Simulation summary

At the r2SCAN level, orthorhombic PtRhNiTi (space group Pmmm) shows a volume-specific absorption cross-section σ_abs/V of a small sphere in H₂O (400–700 nm) of 6.4 μm²/μm³ and a volume-specific absorption cross-section σ_abs/V of a small sphere in H₂O (700–1350 nm) of 2.1 μm²/μm³.
At the r²SCAN+rVV10 level, triclinic C16H8Cl3Cu2N4S4Se4 (space group P-1) shows a volume-specific absorption cross-section σ_abs/V of a small sphere in H₂O (400–700 nm) of 6.7 μm²/μm³ and a volume-specific absorption cross-section σ_abs/V of a small sphere in H₂O (700–1350 nm) of 2.6 μm²/μm³.
At the r²SCAN+rVV10 level, orthorhombic Bi4Ba3 (space group Cmcm) shows a volume-specific absorption cross-section σ_abs/V of a small sphere in H₂O (400–700 nm) of 17 μm²/μm³ and a volume-specific absorption cross-section σ_abs/V of a small sphere in H₂O (700–1350 nm) of 4.9 μm²/μm³.
According to r2SCAN, orthorhombic Cr2NbB4 (space group Immm) has a volume-specific absorption cross-section σ_abs/V of a small sphere in H₂O (400–700 nm) of 14 μm²/μm³ and a volume-specific absorption cross-section σ_abs/V of a small sphere in H₂O (700–1350 nm) of 4.3 μm²/μm³.
According to r2SCAN, rhombohedral In2Pt9La (space group R-3m) has a volume-specific absorption cross-section σ_abs/V of a small sphere in H₂O (400–700 nm) of 13 μm²/μm³ and a volume-specific absorption cross-section σ_abs/V of a small sphere in H₂O (700–1350 nm) of 3.1 μm²/μm³.
At the r2SCAN level, TiIrGe (space group P-62c) shows a volume-specific absorption cross-section σ_abs/V of a small sphere in H₂O (400–700 nm) of 8.5 μm²/μm³ and a volume-specific absorption cross-section σ_abs/V of a small sphere in H₂O (700–1350 nm) of 2.7 μm²/μm³.
At the r2SCAN level, tetragonal Rh5TiAs (space group P4/mmm) shows a volume-specific absorption cross-section σ_abs/V of a small sphere in H₂O (400–700 nm) of 7.1 μm²/μm³ and a volume-specific absorption cross-section σ_abs/V of a small sphere in H₂O (700–1350 nm) of 4.4 μm²/μm³.
At the r2SCAN level, monoclinic GaPt2Y2 (space group C2/c) shows a volume-specific absorption cross-section σ_abs/V of a small sphere in H₂O (400–700 nm) of 23 μm²/μm³ and a volume-specific absorption cross-section σ_abs/V of a small sphere in H₂O (700–1350 nm) of 5.0 μm²/μm³.
According to r2SCAN, orthorhombic AlGa2Sc2 (space group Fdd2) has a volume-specific absorption cross-section σ_abs/V of a small sphere in H₂O (400–700 nm) of 18 μm²/μm³ and a volume-specific absorption cross-section σ_abs/V of a small sphere in H₂O (700–1350 nm) of 5.0 μm²/μm³.
According to r2SCAN, tetragonal Zn4AgCa2Ge3 (space group P-4m2) has a volume-specific absorption cross-section σ_abs/V of a small sphere in H₂O (400–700 nm) of 11 μm²/μm³ and a volume-specific absorption cross-section σ_abs/V of a small sphere in H₂O (700–1350 nm) of 7.6 μm²/μm³.
At the r2SCAN level, tetragonal Al4RhLaSi2 (space group P4/mmm) shows a volume-specific absorption cross-section σ_abs/V of a small sphere in H₂O (400–700 nm) of 13 μm²/μm³ and a volume-specific absorption cross-section σ_abs/V of a small sphere in H₂O (700–1350 nm) of 4.7 μm²/μm³.
At the r²SCAN+rVV10 level, rhombohedral Bi2AsS (space group R-3m) shows a volume-specific absorption cross-section σ_abs/V of a small sphere in H₂O (400–700 nm) of 6.1 μm²/μm³ and a volume-specific absorption cross-section σ_abs/V of a small sphere in H₂O (700–1350 nm) of 3.1 μm²/μm³.
According to r2SCAN, hexagonal GaCo3Y2 (space group P63/mmc) has a volume-specific absorption cross-section σ_abs/V of a small sphere in H₂O (400–700 nm) of 15 μm²/μm³ and a volume-specific absorption cross-section σ_abs/V of a small sphere in H₂O (700–1350 nm) of 4.3 μm²/μm³.
At the r2SCAN level, orthorhombic Ga2MgLa8 (space group Immm) shows a volume-specific absorption cross-section σ_abs/V of a small sphere in H₂O (400–700 nm) of 16 μm²/μm³ and a volume-specific absorption cross-section σ_abs/V of a small sphere in H₂O (700–1350 nm) of 3.8 μm²/μm³.
At the r2SCAN level, cubic InAuCuMg (space group F-43m) shows a volume-specific absorption cross-section σ_abs/V of a small sphere in H₂O (400–700 nm) of 9.6 μm²/μm³ and a volume-specific absorption cross-section σ_abs/V of a small sphere in H₂O (700–1350 nm) of 4.5 μm²/μm³.
According to r2SCAN, Ag3Zn2 (space group Fdd2) has a volume-specific absorption cross-section σ_abs/V of a small sphere in H₂O (400–700 nm) of 13 μm²/μm³ and a volume-specific absorption cross-section σ_abs/V of a small sphere in H₂O (700–1350 nm) of 3.0 μm²/μm³.